Simulation summary

1. SiOₓ (amorphous, x = 1.5, cell formula Si$_{44}$O$_{66}$), one NH3 molecule, site of lowest insertion energy in one supercell, nearest atom of the unperturbed glass 2.2 Å from its center, tightest contact N–Si 1.96 Å: rev-vdW-DF2 on r²SCAN+rVV10 geometries (remark: not checked against measurements; the glass is a bond-switching model) binding energy of the dissolved species in the host (free gas as zero, negative if bound) -0.71 eV
2. OsAl [Pm-3m], Ag on the Os site, element-rich limits at μ$_{i}$ = μ$_{i}$(pure element) or where a vacancy formation energy reaches zero, other compounds neglected: PBEsol on r²SCAN geometries (remark: not checked against measurements) solution energy of Ag under Os-rich conditions, relative to bulk Ag 0.36 eV, solution energy of Ag under Al-rich conditions, relative to bulk Ag -0.35 eV
3. TiAlN$_{2}$ [I4$_{1}$/amd], Ir interstitial, atomically ordered alloy: r2SCAN (remark: not checked against measurements) dissolution energy of Ir, referenced to bulk Ir 9.40 eV
4. excess Mo atom in non-crystalline Ge$_{2}$As$_{3}$Se$_{5}$, q = 0, average of the lowest-energy sites of the cells: HSE06 on r²SCAN geometries (remark: not checked against measurements; a learned potential made the glass; the guest binds to a flaw of the glass in some cells) solution energy relative to a free molybdenum atom -5.01 eV
5. TiTaN$_{2}$ [I4$_{1}$/amd], H interstitial, ground-state site, H surrounded by 2 Ta, 2 Ti and 4 N, H chemical potential from the H$_{2}$ molecule: RPBE on rescaled r²SCAN geometries (remark: not checked against measurements; the real crystal is probably full of vacancies, unlike this ideal one) energy of solution ΔE$_{sol}$ (ZPE not included) 2.28 eV, zero-point-corrected dissolution energy (zero-point term from r²SCAN) 2.43 eV
6. trimolybdenum silicide [Pm-3n], Cd on the Si site: r2SCAN (remark: not checked against measurements) dissolution energy of Cd with elemental bulk Cd and Si as reference states 2.69 eV
7. excess Rh atom in non-crystalline Al$_{3}$O$_{3}$N, charge state +1, E$_{F}$ at midgap, averaged over the lowest-energy site of each cell: r2SCAN (remark: not checked against measurements; a learned potential made the glass) heat of solution relative to bulk Rh 2.75 eV, solution energy relative to a free rhodium atom -2.66 eV
8. hafnium carbide [Fm-3m], Si on the Hf site: r2SCAN (remark: not checked against measurements) dissolution energy of Si with elemental bulk Si and Hf as reference states 5.80 eV
9. Ta2AlC [P63/mmc], Zn on Al's site: PBEsol on r²SCAN geometries (remark: not checked against measurements) dissolution energy of Zn with elemental bulk Zn and Al as reference states 0.48 eV
10. TiB2 [P6/mmm], interstitial Cl, most stable site, Cl next to 1 B and 3 Ti, Cl taken from Cl2 gas: PBEsol on rescaled r²SCAN geometries (remark: not checked against measurements) energy of solution ΔE$_{sol}$ (ZPE not included) 11.47 eV, zero-point-corrected dissolution energy (zero-point term from r²SCAN) 11.55 eV
11. a-Y$_{2}$O$_{3}$, one Ar atom, site of lowest insertion energy in one supercell, nearest atom of the unperturbed glass 1.84 Å from its center, tightest contact Ar–O 2.61 Å: r²SCAN+rVV10 (remark: not checked against measurements; a learned potential made the glass; bonds of the glass change) binding energy of the dissolved species in the host (free gas as zero, negative if bound) 1.09 eV, zero-point energy (ZPE) contribution to the energy of solution 0.03 eV
12. diniobium nitride [P-31m], Sb on the N site, lowest of the nonequivalent sites, elemental-reference or zero-vacancy-energy bounds for the rich limits, equilibrium with other compounds disregarded: PBEsol on r²SCAN geometries (remark: not checked against measurements) solution energy of Sb under Nb-rich conditions, relative to bulk Sb 5.79 eV, solution energy of Sb under N-rich conditions, relative to bulk Sb 9.01 eV
13. interstitial Pt in a-SiCN:H with 39 at.% H, charge state +3, E$_{F}$ at midgap, averaged over the lowest-energy site of each cell: DD-PBE0 on r²SCAN geometries (remark: not checked against measurements; the glass is a bond-switching model; charge or spin leaves the guest in some cells; the glass settled further in some cells; this method may prefer other sites) solution energy relative to a free platinum atom 1.80 eV
14. pentatitanium trisilicide [P6$_{3}$/mcm], Sb on the Si site: optB86b-vdW on r²SCAN geometries (remark: not checked against measurements) dissolution energy of Sb with elemental bulk Sb and Si as reference states 0.95 eV
15. an extra Fe atom in hydrogenated amorphous silicon carbonitride (SiCN:H) with 39% H, charge +2, Fermi level at mid-gap, mean over cells' lowest sites: HSE06 on r²SCAN geometries (remark: not checked against measurements; the glass is a bond-switching model; the glass settled further in some cells) solution energy relative to a free iron atom -0.49 eV
16. Ru$_{2}$Al$_{3}$ [I4/mmm], bound P–vacancy pair, with the vacancy on the Al site,, most favorable of the nonequivalent Al sites, P surrounded by 5 Ru and 5 Al, counting the cost of creating the vacancy, P supplied by PH$_{3}$ with H$_{2}$ evolution, Al chemical potential from its elemental phase: RPBE on rescaled r²SCAN geometries (remark: not checked against measurements) energy of solution ΔE$_{sol}$ (ZPE not included) 0.01 eV, zero-point-corrected dissolution energy (zero-point term from r²SCAN) -0.16 eV
17. MoN [Pnma], Ga on Mo's site: PBEsol on r²SCAN geometries (remark: not checked against measurements; the perfect host can distort, which makes this less sure) dissolution energy of Ga with elemental bulk Ga and Mo as reference states 2.04 eV
18. zirconium nitride [Fm-3m], Nb on the Zr site, element-rich limits at μ$_{i}$ = μ$_{i}$(pure element) or where a vacancy formation energy reaches zero, other compounds neglected: PBEsol on r²SCAN geometries (remark: not checked against measurements) solution energy of Nb under Zr-rich conditions, relative to bulk Nb 1.05 eV, solution energy of Nb under N-rich conditions, relative to bulk Nb -1.92 eV
19. niobium trialuminide [I4/mmm], In on the Al site, lowest of the nonequivalent sites, elemental-reference or zero-vacancy-energy bounds for the rich limits, equilibrium with other compounds disregarded: optB86b-vdW on r²SCAN geometries (remark: not checked against measurements) solution energy of In under Nb-rich conditions, relative to bulk In 0.40 eV, solution energy of In under Al-rich conditions, relative to bulk In 0.96 eV
20. a-Hf$_{2}$Si$_{2}$O$_{5}$N$_{2}$, one triplet O2 molecule, min.-energy site, 1 cell, d(center–nearest atom) = 2.44 Å in pristine glass, min. contact d(O···O) = 2.64 Å: r²SCAN on r²SCAN+rVV10 geometries (remark: not checked against measurements; a learned potential made the glass; the search can miss sites where the gas takes an electron or reacts) binding energy of the dissolved species in the host (free gas as zero, negative if bound) 0.33 eV
21. Ti$_{2}$AlC [P6$_{3}$/mmc], Ni on the Ti site: r2SCAN (remark: not checked against measurements) dissolution energy of Ni with elemental bulk Ni and Ti as reference states 2.68 eV
22. Ti3SiC2 [P63/mmc], H trapped at a vacancy of Ti, the lowest of the inequivalent Ti sites, H next to 3 Ti, one Si atom moved from its own site to a site of Ti, including the vacancy's formation, H taken from H2 gas, removed Ti referred to the pure element: r2SCAN (remark: not checked against measurements) energy of solution ΔE$_{sol}$ (ZPE not included) 3.98 eV, solution energy E$_{sol}$ including zero-point energy 4.05 eV
23. extra Ir atom in amorphous SiO$_{2}$ with one OH group per six Si, q = 0, average of the lowest-energy sites of the cells: PBEsol on r²SCAN geometries (remark: not checked against measurements; the glass is a bond-switching model) heat of solution relative to bulk Ir 4.55 eV, solution energy relative to a free iridium atom -3.83 eV
24. Nb$_{4}$N$_{3}$ [I4/mmm], In on the N site, lowest of the nonequivalent sites, elemental-reference or zero-vacancy-energy bounds for the rich limits, equilibrium with other compounds disregarded: PBEsol on r²SCAN geometries (remark: not checked against measurements) solution energy of In under Nb-rich conditions, relative to bulk In 7.41 eV, solution energy of In under N-rich conditions, relative to bulk In 10.12 eV
25. titanium disilicide [Fddd], Y on the Ti site, element-rich limits at μ$_{i}$ = μ$_{i}$(pure element) or where a vacancy formation energy reaches zero, other compounds neglected: RPBE on r²SCAN geometries (remark: not checked against measurements) solution energy of Y under Ti-rich conditions, relative to bulk Y 2.03 eV, solution energy of Y under Si-rich conditions, relative to bulk Y 0.48 eV
26. Ti$_{2}$AlN [P6$_{3}$/mmc], Be on the Al site: r2SCAN (remark: not checked against measurements) dissolution energy of Be with elemental bulk Be and Al as reference states 1.29 eV
27. rhodium aluminide [Pm-3m], Mo on the Al site, element-rich limits at μ$_{i}$ = μ$_{i}$(pure element) or where a vacancy formation energy reaches zero, other compounds neglected: r2SCAN (remark: not checked against measurements) solution energy of Mo under Rh-rich conditions, relative to bulk Mo 1.54 eV, solution energy of Mo under Al-rich conditions, relative to bulk Mo 3.32 eV
28. isolated La atom dissolved in compacted a-SiO$_{2}$, charge state +3, E$_{F}$ at midgap, averaged over the lowest-energy site of each cell: PBEsol on r²SCAN geometries (remark: not checked against measurements; the glass is a bond-switching model) heat of solution relative to bulk La -0.61 eV, solution energy relative to a free lanthanum atom -5.36 eV
29. vanadium nitride [P-6m2], Ge interstitial: RPBE on r²SCAN geometries (remark: not checked against measurements; it pushes an atom of N off its site) dissolution energy of Ge, referenced to bulk Ge 11.21 eV
30. zirconium diboride [P6/mmm], Be on the Zr site, element-rich limits at μ$_{i}$ = μ$_{i}$(pure element) or where a vacancy formation energy reaches zero, other compounds neglected: PBEsol on r²SCAN geometries (remark: not checked against measurements; may not be converged with the cell's size) solution energy of Be under Zr-rich conditions, relative to bulk Be 4.60 eV, solution energy of Be under B-rich conditions, relative to bulk Be 1.36 eV
31. V2AlC [P63/mmc], B trapped at a vacancy of C, B next to 6 V, including the vacancy's formation, B taken from α-rhombohedral B, removed C referred to the pure element: r²SCAN+rVV10 on rescaled r²SCAN geometries (remark: not checked against measurements) energy of solution ΔE$_{sol}$ (ZPE not included) 0.79 eV
32. excess K atom in non-crystalline HfSiO$_{4}$, charge state +1, E$_{F}$ at midgap, averaged over the lowest-energy site of each cell: r2SCAN (remark: not checked against measurements; a learned potential made the glass; the glass settled further in some cells) heat of solution relative to bulk K -3.08 eV, solution energy relative to a free potassium atom -3.93 eV